Calculated properties

Ni<sub>5</sub>Si in Pmmn | MS-PBEl (remark: doubtful: it includes the strain energy of another functional's geometry) | formation enthalpy -0.27 eV atom⁻¹
Co<sub>9</sub>GdSi<sub>2</sub> in I4<sub>1</sub>/amd, Mn<sub>Co</sub> (12-fold site), 1/18 substitution | r²SCAN | density of states within about 0.4 eV of the Fermi energy 0.906 states/eV per atom | spin polarization P close to the Fermi level -51.54 % | total magnetic moment per cell 38.19 μ_B | maximum site-projected spin moment 6.663 μ_B
Sn5STe4 in R-3m, (11-20) surface, 4.4 Å film | GGA-PBEsol | calculated bandgap 0.91 eV
Nb<sub>2</sub>Ge in I4/mcm, neutral N<sub>i</sub>, 24-atom supercell, Nb-rich conditions | r²SCAN | E<sub>f</sub> -0.84 eV
Mo2CoNi in I4/mmm, (100) surface, 3.7 Å film | GGA-PBEsol | maximum site-projected spin moment 0.000 μ_B
zirconium oxide in Pnma | HSE06 | calculated bandgap 5.75 eV [experiment: ZrO2 (phase not stated): band gap 5.8 eV]
Ga<sub>2</sub>Al<sub>2</sub>ZnPd<sub>3</sub>Sr<sub>2</sub> in I2<sub>1</sub>2<sub>1</sub>2<sub>1</sub> | r²SCAN | density of states within about 0.4 eV of the Fermi energy 0.501 states/eV per atom | mixing enthalpy with respect to P-4m2 Sr<sub>2</sub>Pd<sub>3</sub>ZnGa<sub>4</sub> and P-4m2 Sr<sub>2</sub>Pd<sub>3</sub>ZnAl<sub>4</sub> 0.884 meV per atom
AlScGe in Cmcm, (100) face, 9.8 Å thick layer | r²SCAN | average nearest-neighbor distance 2.693 angstrom | height difference between the highest and lowest nuclei in the film 7.965 angstrom | shortest interatomic distance 2.634 angstrom